Calculations on the (010) surface of CoAsS (Pmn21) (18.1 Å film) with mBEEF yield an electronic density of states near the Fermi level (within about 0.2 eV) of 0.123 states/eV per atom.
Calculations on the (010) surface of MoCoNi2Si5 (Imm2) (3.8 Å film) with r2SCAN+rVV10 yield an electronic density of states near the Fermi level (within about 0.2 eV) of 0.696 states/eV per atom.
With r²SCAN, we obtain for the (100) surface of In3B2PAs4 (Imm2) (5.7 Å film) an electronic density of states near the Fermi level (within about 0.2 eV) of 0.148 states/eV per atom.
Calculations on the (0001) surface of V (Im-3m) (10.6 Å film) with HISS yield an electronic density of states near the Fermi level (within about 0.2 eV) of 0.870 states/eV per atom.
Calculations on the (010) surface of Ti2Nb3N5 (C2/m) (6.5 Å film) with HSE06 yield an electronic density of states near the Fermi level (within about 0.2 eV) of 0.332 states/eV per atom.
Calculations on a (100)-cut slab of WCo$_2$Ni (~9 Å thick ({110} of the parent tetragonal lattice), outermost Co replaced by Pt) with HSE06 yield an electronic density of states near the Fermi level (within about 0.2 eV) of 0.568 states/eV per atom.
With HSE06, we obtain for Y2FeGa6 (Fm-3m) an electronic density of states near the Fermi level (within about 0.2 eV) of 0.250 states/eV per atom, a spin polarisation near the Fermi level of -8.24 % and a highest spin magnetic moment among all atomic sites of 2.720 μ_B.
Calculations on L12 TiRh$_3$ with LDA yield an electronic density of states near the Fermi level (within about 0.2 eV) of 0.949 states/eV per atom and a ⟨v$_F$⟩ of 3.982 10⁵ m/s.
Calculations on an atomically thin sheet of monoclinic ordered Hf$_{0.5}$Ti$_{0.5}$Se$_{1.25}$Te$_{0.75}$ (#6) (2-layer stack) with rVV10 yield an electronic density of states near the Fermi level (within about 0.2 eV) of 0.337 states/eV per atom.
Calculations on the (001) surface of ScRu4Sn6 (I-42m) (14.6 Å film) with r²SCAN yield an electronic density of states near the Fermi level (within about 0.2 eV) of 0.462 states/eV per atom.
With HSE06, we obtain for a (10$\bar{1}$1) slab of rhombohedral Sc$_2$Hf$_2$Zr (#166) (8.2 Å thick film) an electronic density of states near the Fermi level (within about 0.2 eV) of 1.024 states/eV per atom.
Calculations on a (110) slab of cubic AuInSn (#216) (4.7 Å thick film) with SCAN+rVV10 (remark: doubtful) yield an electronic density of states near the Fermi level (within about 0.2 eV) of 0.560 states/eV per atom.